With HSE06 hybrid DFT, we obtain for H_i near the SiO2/4H-SiC interface, polar (0001) and (000-1) faces (1.5 Å into the amorphous SiO2 from interface 2, the C face, (000-1), of 4H-SiC against SiO2, bonded to 2 O at charge +1, bonded to 1 O at charge -1) (remark: one site in one model; a metastable level; includes a wider rearrangement of the stack; the H stays a proton, with its electrons on the stack's own atoms; not converged with the cell's size; its depth differs with its charge; this method missed its lab check; includes rebonding) a fixed-geometry 0 → -1 level above the valence-band edge of 4H-SiC of 3.17 eV, a structural relaxation energy after vertical charging, q = 0 to q = -1 of 1.84 eV and a total mass-weighted displacement, 0/-1 of 15.4 amu^½ Å.